Formula, Space group, Case, Theory, Remark, Isotropic ²⁹Si hyperfine coupling a [MHz], Axial ²⁹Si hyperfine coupling b (A∥ = a + 2b) [MHz]
zircon-type HfSiO₄, -, "substitutional titanium impurity at the hafnium site next to a substitutional yttrium impurity at the hafnium site, charge 0, spin 1/2, about C1 symmetry, nucleus: Si with 4 O at 1.61 to 1.67 Å, 3.22 Å from the atom with the most spin", PBEsol on HSE06 geometries, the isotropic part lacks core polarization, 12.4, -0.61
4H-SiC, -, "substitutional boron impurity at the silicon site next to a substitutional chlorine impurity at the carbon site, 4H polytype, charge -1, spin 1/2, on the hexagonal site of C and the quasi-cubic site of Si, about C1 symmetry, nucleus: Si with 4 C at 1.88 to 1.89 Å, 2.68 Å from the atom with the most spin", r2SCAN on HSE06 geometries, "rough, as it's sensitive to the k-mesh; the isotropic part lacks core polarization", -30.2, -1.12
diamond cubic Si, -, "arsenic at a substitutional site next to selenium at a substitutional site, charge 0, spin 1/2, about C3v symmetry, nucleus: Si with 3 Si at 2.33 to 2.34 Å and 1 Se at 2.41 Å, with the most spin, mean of 3 alike", PBEsol on HSE06 geometries, probably depends on the cell's size; the isotropic part lacks core polarization, -17.0, -9.11
β-Si₃N₄, P6₃/m, "substitutional technetium impurity at the silicon site, charge -2, spin 1/2, about C1 symmetry, nucleus: Si with 4 N at 1.65 to 1.76 Å, 3.03 Å from the atom with the most spin", PBEsol on HSE06 geometries, the isotropic part lacks core polarization, -37.7, -1.30